According to r²SCAN+rVV10 and r²SCAN, AlPS4 (space group I222) has a 11 component of the elastic stiffness tensor in Voigt notation of 131 GPa, a 12 component of the elastic stiffness tensor in Voigt notation of 0.2 GPa, a 13 component of the elastic stiffness tensor in Voigt notation of 8.2 GPa, a 22 component of the elastic stiffness tensor in Voigt notation of 13.7 GPa, a 23 component of the elastic stiffness tensor in Voigt notation of 10.9 GPa and a 33 component of the elastic stiffness tensor in Voigt notation of 15.0 GPa.
At the r²SCAN+rVV10 and r²SCAN level, AgC2N3 (space group P3_121) shows a 11 component of the elastic stiffness tensor in Voigt notation of 29.0 GPa, a 12 component of the elastic stiffness tensor in Voigt notation of 13.6 GPa, a 13 component of the elastic stiffness tensor in Voigt notation of 18.8 GPa, a 33 component of the elastic stiffness tensor in Voigt notation of 48.6 GPa, a 44 component of the elastic stiffness tensor in Voigt notation of 3.2 GPa and a 14 component of the elastic stiffness tensor in Voigt notation of -3.7 GPa.